Computed values

crystal, space group, system, method, remark, result
Si–Si bond rupture in aqueous medium with F⁻ as the etching species (silicon represented by the cluster Si(OH)3–SiF3), -, "3 additional explicit water molecules, 1 M etchant, associative mechanism", ωB97M-V/SMD//B3LYP-D4, this method missed its lab check, "ΔE_elec of the reactant complex vs. separated reactants -69.7 kJ mol⁻¹; electronic energy ΔE of the first TS (formation of the silicon-fluorine bond) with the isolated reactants as zero -53.1 kJ mol⁻¹; first-intermediate (adduct) electronic energy relative to the free reactants -90.7 kJ mol⁻¹; electronic energy of the second transition state (Si–Si bond breaking) with respect to the isolated reactants -78.4 kJ mol⁻¹; electronic energy of the post-cleavage intermediate Int2 (new ligand on the central atom) relative to the separated-reactant asymptote -114.4 kJ mol⁻¹; relative electronic energy of the third saddle point, Si-O bond forming and one H transfer, referenced to the infinitely separated reactants -82.0 kJ mol⁻¹"
chlorinated m-HfO2(-111) with 9.2 Cl/nm², -, "reaction Hf* + 4 Cl* + SMe2(g) → Hf vacancy + HfCl4(SMe2)(g) at a top Hf atom (originally bonded to 4 O and 3 Cl), 1.31 nm² supercell", r²SCAN+rVV10, not checked against measurements; includes the strain of a crowded layer; may include a rearrangement of the surface, energy of the overall reaction per atom removed 0.67 eV
GaInO4Zn, "P2/m, monoclinic", "Ga-site Re (ReGa), Ga and Zn ordered in rows, charge +2, spin 1, about Cs symmetry, nucleus: Re with 5 O at 1.81 to 2.10 Å, part of the defect and with the most spin", hybrid DFT (HSE06), "transition-metal guests' couplings missed their lab check; the orbital term is left out, and may be large", anisotropic ¹⁸⁷Re hyperfine constant b (A∥ = a + 2b) 117 MHz
bare (110)-oriented tantalum surface, -, "Cl atom (bonded to Mo) of intact adsorbed MoCl5, at a coverage of 0.81/nm²", PBEsol ΔSCF on r²SCAN+rVV10 geometries, "not checked against measurements; at best metastable, as a reacted form is lower; a charge-transfer final state, so the main line may lie higher", "Cl 2p3/2 BE shift (after adding the work function of the surface without adsorbates, reference: Cl attached to H in HCl vapor) -5.02 eV"
dissociation of adsorbed Al(CH3CH(CH2)CH3)2Cl into adsorbed Al(CH3CH(CH2)CH3)Cl and CH3CH(CH2)CH3 on Al-terminated Ni2Al3(10-11), -, -, rev-vdW-DF2, this method missed its lab check, "forward barrier E_a,fwd, referenced to the adsorbed reactant 0.37 eV; transition-state energy relative to the gas-phase reactant -1.61 eV"
"Hf0.5Zr0.5O2 (polar orthorhombic, No. 29) doped with Y and W on 6.25% and 3.12% of the cation sites respectively", -, "fully relaxed, one Zr15Hf14Y2WO64 special quasirandom structure (SQS), single-domain, x_1 along the long axis and x_3 along P, with P referenced to fluorite", hybrid DFT (HSE06), not checked against measurements, C11 329 GPa; C22 393 GPa; C33 390 GPa; C23 126 GPa; C13 95 GPa; C12 124 GPa
(0001) surface of β-Si3N4 bearing 6.0 NH2 and 6.0 NH per square nanometer, -, "band of the torsion of NH2 bonded to Hf (mixed with the wag of NH2 bonded to Hf; one mode per cell) at the reacting site before the step N-HfCl(NH2)2* + NH3 → N-Hf(NH2)3* + HCl (earlier: HfCl4 binds at N-H and loses Cl as HCl, then NH3 replaces the grafted group's Cl with NH2, releasing HCl (twice)), 1.5 nm² surface cell", DFT (PBEsol), "not checked against measurements; less sure, as it couples to atoms that were held; rough, from few k-points", per-cell infrared absorption intensity summed over x and y in the surface plane 6.4 km/mol
the reaction SiHI3* → SiHI2* + I* on Co/Si-terminated CoSi2(110), -, -, harmonic transition-state theory on RPBE//rev-vdW-DF2, "an earlier saddle may be higher; it probably has a faster way to split; no saddle, and the path may rise further", base-10 logarithm of the per-site reverse rate constant in s⁻¹ at 300 °C and unit coverages -0.4; common logarithm of the reaction probability per molecule striking the surface from the gas at 300 °C -9.4
"thermal ALD of NiAl on Al-terminated NiAl(100) from Ni(EtCp)2, then Al(CH3)3", -, "doses: 10 Pa for 2 s then 100 Pa for 10 s, with 5 s purges", a mean-field microkinetic model on RPBE//rev-vdW-DF2 (worse than guessing on published processes), "this model missed its lab check; the model has no sink for the precursor's carbon, so any that stays limits growth; saturation is unsure, as dense layers rebuild the surface; no growth of NiAl; that may be false, as this functional puts deposition too far uphill", net growth per cycle of aluminum at a deposition temperature of 100 °C 0.00 atoms/nm²; net growth per cycle of nickel at a deposition temperature of 100 °C 0.00 atoms/nm²
reaction Rh(EtCp)(chd)* + O* → Rh(chd)* + cyclo[C(CH2CH3)(O)CHCHCHCH]* on Rh(111) precovered with 7.6 O per nm², -, "1.57 nm² cell, chd: 1,3-cyclohexadiene", harmonic transition-state theory on optB88-vdW//rev-vdW-DF2, "the same calculation in rev-vdW-DF2 missed its lab check on clean surfaces' barriers; the layer rearranges into a lower form than its reference; includes a transfer of charge that depends on the cell, and is probably overstated; the layer has a lower arrangement that the search missed; the layer rearranges into a higher form than its reference, and a lower one may exist; the search may have missed a lower arrangement of the layer; the path may rise further; only an estimate, as no saddle converged; may be too fast, as any rise to the separated fragments isn't counted", "log10 of the site-normalized forward rate constant in s⁻¹ at unit coverages, 200 °C -6.0; log10 of the site-normalized forward rate constant in s⁻¹ at unit coverages, 300 °C -2.8; log10 of the site-normalized forward rate constant in s⁻¹ at unit coverages, 400 °C -0.6"
HfO4Si, "I4_1/amd, tetragonal", "Y–vacancy defect pair (YHf–VO), charge -1, atom: Hf with 7 O at 2.09 to 2.26 Å, 2.3 Å from the defect", HSE06 ΔSCF on r²SCAN geometries, "such values missed their lab check, which had only other elements; the frozen core may make Hf's shifts 10 to 20% too large", ΔE_B(Hf 4f) relative to the perfect crystal -0.65 eV
surface reaction SiHCl3* → SiHCl2* + Cl* on silicon-terminated TaSi2(10-12) precovered with 7.9 CH3/nm², -, supercell area of 1.53 nm², rev-vdW-DF2, "the layer has a lower arrangement that the search missed; the barrier may be too high, as the path starts above the reactants' lowest state; the surface itself rearranges; the layer rearranges into a higher form than its reference, and a lower one may exist; the barrier may be too low, as DFT didn't follow the whole path", length of the breaking Si-Cl bond in the transition state 3.03 Å; modulus of the imaginary harmonic frequency of the transition structure on a rigid slab 66 1/cm; total net Bader charge of the adsorbed species in the TS geometry -0.75 e; ZPE(TS) − ZPE(reactant state) -0.07 eV
O4SiZr, "I4_1/amd, tetragonal", Si-site Ga (GaSi), r²SCAN with HSE06 band edges + a polaron self-interaction correction, the host's gap may be too narrow; this method missed its lab check, acceptor ionization energy (0/-) 1.06 eV; trap depth E_c − E_t (0/-) 5.39 eV
N diffusion along the bcc W Σ3[1-10](112) STGB, -, -, RPBE, the same calculation in r2SCAN missed its lab check, "segregation energy, E_seg, with respect to the most stable bulk site in W (negative for attraction) -1.68 eV"
low-cristobalite SiO2(101) functionalized with 2.4 Me3SiO and 2.4 OH per square nanometre, -, "one impact of a neutral 25 eV Ar atom, normal incidence, aimed 0.1 Å from the highest Si atom, on a line passing 0.87 Å from H 2.2 Å above the top and 1.28 Å from C 1.2 Å above the top, slab at 0 K", PBEsol on r²SCAN geometries, "not checked against measurements; a longer run might end differently; one trajectory, not a mean", E(relaxed slab) + E(departed species at rest) − E(initial slab) − E(free projectile) 4.39 eV
"elementary step Co(CH2CHCH2)(CO)3* → Co(CH2CHCH)(CO)3* + H* on CoSi(100) (Co/Si termination, CH3 precoverage 5.1 nm⁻²)", -, supercell area of 1.56 nm², rev-vdW-DF2, -, length of the breaking C-H bond in the transition state 1.47 Å; modulus of the imaginary harmonic frequency of the transition structure on a rigid slab 503 1/cm; total net Bader charge of the adsorbed species in the TS geometry -0.73 e; ZPE(TS) − ZPE(reactant state) -0.11 eV
CTa2, "P-3m1, trigonal", Ga at an interstitial site (Ga_{i}), RPBE on r²SCAN geometries, not checked against measurements; it pushes an atom of C off its site, "dissolution energy of Ga, referenced to bulk Ga 4.89 eV"
HCOOH* dissociation to HCOO* and H* on the Mo(110) surface with 2.3 preadsorbed EtCp ligands per nm², -, supercell area of 1.75 nm², RPBE//rev-vdW-DF2, -, "forward barrier E_a,fwd, referenced to the adsorbed reactant 0.43 eV; activation energy of the reverse reaction from the separately adsorbed products 1.07 eV"
Bi at the Cu(111)/Al-terminated wurtzite AlN(0001) coincidence interface, -, "ground-state solute site, one solute per 0.72 nm² of interface, lattice-matched at 13:9 surface cells with a 13.9° twist, AlN strained by -2.2% and -2.2%", DFT (r2SCAN), "an idealized interface, with no sites tried inside the AlN", distance between the bismuth solute and its closest copper neighbor 2.66 Å; distance between the bismuth solute and its closest aluminum neighbor 2.72 Å; distance between the bismuth solute and its closest nitrogen neighbor 3.48 Å; Bi solute charge from Bader analysis -0.21 e; Voronoi volume of the Bi solute 15.4 Å3
NW, "Pm-3m, cubic", "Cl at an interstitial site (Cl_{i}), most stable configuration, Cl on the site of a displaced N atom, 4 W and 8 N neighboring Cl, host N left off lattice positions, relative to Cl2 gas", RPBE on rescaled r²SCAN geometries, "not checked against measurements; the lowest interstitial has a host atom off its site, which may take a high barrier to reach; in the undisturbed crystal it would dissolve less, bind to vacancies much more strongly and perhaps move faster", E_sol (no ZPE) 3.61 eV; zero-point-corrected dissolution energy (zero-point term from r²SCAN) 3.66 eV
oxygen vacancy near the a-La2O3/a-SiO2 interface, -, "1.2 Å into the amorphous SiO2 from interface 1, total charge 0, reaction: Si-Si + H2 → Si-H + H-Si", RPBE, one path at one site in one model; may include a change elsewhere in the stack; not checked against measurements, energy of the initial state with respect to the neutral site plus free H2 0.15 eV; energy at the top of the minimum-energy path relative to the unreacted neutral site and isolated H2 2.38 eV; energy change from the isolated neutral site and gaseous H2 to the final state 0.18 eV
CHOH on ruthenium(0001) with a Me-amd precoverage of 3.1 per nm², -, "1.59 nm² cell, Me-amd: N,N'-dimethylacetamidinate", optB88-vdW//rev-vdW-DF2, the same calculation in rev-vdW-DF2 missed its lab check on clean surfaces; an adsorbed state may be short-lived, "ΔE_f (vs. CH4(g), H2O(g), H2(g)) 1.47 eV"
anatase O2Ti, "I4_1/amd, tetragonal", "Ti-site Zn (ZnTi), total spin moment of 2 μB in the +2 charge state and 1 μB in the +1 charge state", DFT (r2SCAN), the same atoms are lower as another defect; one charge would lose its carrier to a band; such energies were too low in their lab check, "vertical luminescence energy for conduction-band electron capture, initial defect charge +2 1.55 eV"
bare Nb(110), -, "ordered monolayer of the thiol C10H5F17S (R-SH → RS* + ½ H2, R = 1H,1H,2H,2H-perfluorodecyl), 3.26 molecules per nm², 1 per cell", optB88-vdW on rev-vdW-DF2 geometries, this kind of calculation missed its lab check; such changes were mostly too negative; noisy by about 0.05 eV, ΔΦ 0.14 eV
α-Ga2O3, "R-3c, rhombohedral", Ga-site Co (CoGa), hybrid DFT (HSE06), this charge state isn't settled, "d_min(Co–O), q = +4 1.76 Å; Δr(Co) from the lattice site, q = +4 0.36 Å; d_min(Co–O), q = +1 1.86 Å; Δr(Co) from the lattice site, q = +1 0.15 Å; d_min(Co–O), q = 0 1.93 Å; Δr(Co) from the lattice site, q = 0 0.15 Å"
am-Al2O3 with a surface OH concentration of 7.2 per nm², -, "C atom (in a molecule with no bond to the surface; bonded to H, 2 C and Ru; C-C 1.42 to 1.43 Å, C-Ru 2.19 Å; one of 2 alike) of intact adsorbed tricarbonyl(1,3-cyclohexadiene)ruthenium, at a coverage of 0.90/nm²", PBEsol ΔSCF on r²SCAN+rVV10 geometries, "not checked against measurements; one small patch, and a learned potential made the glass; the surface is metastable, as it has a lower form", "core-level C 1s binding-energy shift (relative to C bonded to H, 2 C and Ru in gaseous Ru(chd)(CO)3, C-C 1.41 to 1.43 Å, C-Ru 2.19 Å) -0.30 eV"
Al3N4Y, "Cm, monoclinic", "Al-site Cd (CdAl), chemically ordered alloy, 2a site, 4 N neighbors, mean bond length 1.96 Å", hybrid DFT (HSE06), not checked against measurements, "PL FWHM (300 K, electron capture, initial charge 0) 0.48 eV"
MoO2Cl2* → MoOCl2* + O* on the Si-terminated tetragonal MoSi2(112) surface with 6.5 CH3/nm² preadsorbed, -, supercell area of 1.24 nm², rev-vdW-DF2, "this method missed its lab check on clean surfaces' barriers; the surface itself rearranges; the layer rearranges into a higher form than its reference, and a lower one may exist; it may split as it lands; the layer has a lower arrangement that the search missed; may include a further rebuilding of the surface", "forward barrier E_a,fwd, referenced to the adsorbed reactant 0.56 eV"
zinc-blende CSi, -, "Si-site Co (CoSi), 3C polytype, charge -1, spin 2, about D2d symmetry, nucleus: C with 4 Si at 1.87 to 1.89 Å, 4.77 Å from the atom with the most spin, mean of 8 alike", hybrid DFT (HSE06), -, A_iso(¹³C) 2.38 MHz; anisotropic ¹³C HFC A_aniso (A∥ = A_iso + 2A_aniso) 0.49 MHz; local spin population from Voronoi analysis 0.014 electrons; l = 0 projected spin population in the atom's PAW sphere 0.002 electrons; p contribution to the site's PAW-sphere spin magnetisation 0.008 electrons
"•N≡Si2Ga dangling bond with an added H, near the interface of Si3N4 on polar-face GaN", -, "a-Si3N4/GaN(0001) Ga-face, interface 1, 1.3 Å into the a-Si3N4", HISS, one site in one model; a lower structure may be missing; not checked against measurements, "hydrogen binding energy referenced to the isolated atom (Fermi energy at the center of the GaN bandgap, positive if favorable) 4.02 eV; binding energy relative to an isolated H atom with the Fermi level at the conduction band minimum of GaN (positive = bound) 1.99 eV"
amorphous In-Zn-O with In:Zn = 5:1, -, "In atom (bonded to 5 O; 3.31 Å from the defect) at an O vacancy holding two H (charge 0; as two H on metals; the missing O was bonded to 2 In and 1 Zn; nearest metals Zn at 1.9 Å, In at 2.2 Å, In at 2.4 Å, Zn at 3.2 Å and In at 3.4 Å)", DFT (r2SCAN), "such values missed their lab check, which had only other elements; a learned potential made the glass; the structure isn't a minimum in HSE06; the sign means little, as η is near 1", ¹¹⁵In C_Q -195 MHz; electric field gradient asymmetry parameter 0.91
non-crystalline In–Ga–Zn oxide with [In]:[Ga]:[Zn] = 5:1:3, -, "Zn atom (bonded to 4 O; 3.42 Å from the defect) at interstitial H (charge -1; as H on metal; nearest metals In at 1.8 Å, In at 1.9 Å, Zn at 2.7 Å, Zn at 3.4 Å and In at 3.4 Å)", DFT (r2SCAN), such values missed their lab check; a learned potential made the glass; usually not the lowest form at this charge; includes a lasting rearrangement of the glass, ⁶⁷Zn quadrupole coupling constant (C_Q) -18.2 MHz; electric field gradient asymmetry parameter 0.21